Calculated properties

Calculations on CuInTe2 (space group I-42d) with rev-vdW-DF2 yield a density of 5.86 g/cm³ and an energy above competing phases of -24 meV/atom. As measured, it has a density of 6.1 g/cm³ (chalcopyrite). With DFT (r2SCAN), we obtain for NiAs-type TiS a resistivity at 300 K of 51 μΩ cm. With DFT (PBEsol), we obtain for MgPdSn (space group F-43m) a magnetic moment of 0.0 μB/atom. Calculations on NiAs-type TiSb (space group P63/mmc) with DFT (r2SCAN) yield a phonon-limited resistivity at 300 K along the best direction of 17.76 μΩ cm. Calculations on Li₂MgBr₄ (space group No. 7) with DFT (r2SCAN) (remark: without LO-TO splitting) yield a highest zone-center phonon of 336 cm-1. Calculations on La₇Pd₃ (space group No. 186) with DFT (r2SCAN) yield a density of 6.96 g/cm³, an energy above competing phases of -16 meV/atom, a cohesive energy of 4.52 eV/atom and a states at Fermi level of 1.04 per eV per atom. With r2SCAN+rVV10, we obtain for CsZnP (space group No. 187) a volume of 28 Å³/atom. Calculations on BaTa2S4 (space group Pmm2) with hybrid DFT (HSE06) yield a calculated band gap of 0.9 eV. Calculations on Na2HgO2 (space group I4/mmm) with r2SCAN+rVV10 yield a hole mass in the heaviest direction of 3.76 mₑ, a holes' distance to the next band at their edge of 0.00 eV, an electrons' least distance to the next band, among the states near their edge of 2.31 eV, a holes' least distance to the next band, among the states near their edge of 0.00 eV, a distance from the electrons' edge to the other spin's of 0.00 eV and a distance from the holes' edge to the other spin's of 0.00 eV. With DFT (r2SCAN), we obtain for WNiB₂ (space group No. 11) a volume of 9 Å³/atom. With DFT (r2SCAN), we obtain for AcGaTeO₆ (space group No. 149) a density of 6.86 g/cm³, an energy above competing phases of -54 meV/atom and a cohesive energy of 5.11 eV/atom. With r2SCAN+rVV10, we obtain for NaAlSiO4 (space group P1) a lowest optical vibration at Γ of 41 cm⁻¹ and a highest vibration at Γ, with the longitudinal shift of 1115 cm⁻¹. Calculations on rock salt AgCl with DFT (r2SCAN) yield a density of 5.58 g/cm³, an energy above competing phases of -51 meV/atom and a cohesive energy of 2.73 eV/atom. Experimentally, it has a density of 5.56 g/cm³ (face centered cubic) and a cohesive energy of 2.7636 eV per atom (enthalpy of atomisation at 298.15 K). Calculations on ScAlB4 (space group P6/mmm) with DFT (r2SCAN) yield a resistivity at 300 K of 8 μΩ cm. Calculations on RhBe₃ (space group No. 194) with DFT (PBEsol) yield a volume of 9 Å³/atom. Calculations on TlAuI₂ (space group No. 166) with r2SCAN+rVV10 yield a volume of 35 Å³/atom. With PET-OMAD, anharmonic (SCPH) (on a structure that the potential relaxed and DFT didn't), we obtain for CsCuBr₂ (space group No. 119) (temperature: 300) a lowest static frequency in the superlattice at 300 K by SCPH in a learned potential of 21 cm⁻¹, a static frequency of the softest mode that doubles the cell at 300 K by SCPH in a learned potential of 32 cm⁻¹, a static frequency of the lowest optical mode at Γ, if it's polar, at 300 K by SCPH in a learned potential of 56 cm⁻¹, an anharmonicity σ at 300 K by SCPH in a learned potential of 0.42, a vibrational free energy at 300 K by SCPH in a learned potential of -74.9 meV per atom and a temperature from which it is stable by SCPH in a learned potential of 0.0 K. Calculations on LiGaGe-type LiZnSb with DFT (r2SCAN) yield a calculated least direct gap of 0.80 eV. With DFT (PBEsol), we obtain for NaCo(CO3)2 (space group R-3) a formation energy of -1.4 eV/atom. Calculations on ScVGeH (space group No. 139) with phonons alone in r2SCAN, at 300 K yield a mean free path of electrons at 300 K in r2SCAN of 8.2 nm. Calculations on HfZrO₄ (space group No. 115) with DFT (r2SCAN) yield a static dielectric constant of 75. When Hf0.5Zr0.5O2 (alloy, Pca21) is measured, the static permittivity is 36 (10 nm film, 1 kHz, zero bias, oxygen-rich (10 s ozone dose), ferroelectric, small-signal capacitance). Calculations on SrPt₃P (space group No. 107) with DFT (PBEsol) yield a volume of 18 Å³/atom. Calculations on NOF₃ (space group No. 186) with r2SCAN+D4 yield a density of 2.03 g/cm³ and an energy above competing phases of -124 meV/atom. With r2SCAN+rVV10, we obtain for NaSnSb (space group No. 186) a hole mass in the heaviest direction of 2.61 mₑ, a holes' distance to the next band at their edge of 0.91 eV, an electrons' least distance to the next band, among the states near their edge of 1.11 eV, a holes' least distance to the next band, among the states near their edge of 0.12 eV and a complexity factor of the holes of 19.8. Calculations on LiSn (space group No. 123) with DFT (r2SCAN) yield a resistivity at 300 K of 9 μΩ cm. Experimentally, LiSn (P2/m) has a resistivity of 30.1 μΩ cm (323 K, electrical conductivity). Calculations on CaB2O4 (space group Pbcn) with hybrid DFT (HSE06) yield a calculated least direct gap of 7.29 eV. Calculations on Rb2MgGeCl6 (space group R-3) with DFT (r2SCAN) yield an electronic permittivity of 3.25. With rev-vdW-DF2, we obtain for GeSbTe (space group R-3m) a calculated band gap of 0.0 eV. With r2SCAN+rVV10, we obtain for Pb2Os(CN)6 (space group P-3) a formation energy of 0.1 eV/atom. Calculations on CaRh₃CdSn (space group No. 156) with DFT (PBE) yield a formation energy of -0.4 eV/atom. With hybrid DFT (HSE06), we obtain for NaHoTi₂O₆ (space group No. 31) (remark: 4f levels left out) a calculated least direct gap of 4.16 eV. Calculations on Li₉Br₇Cl₂ (space group No. 225) with r2SCAN+rVV10 yield a density of 3.31 g/cm³, an energy above competing phases of 7 meV/atom and a cohesive energy of 3.35 eV/atom.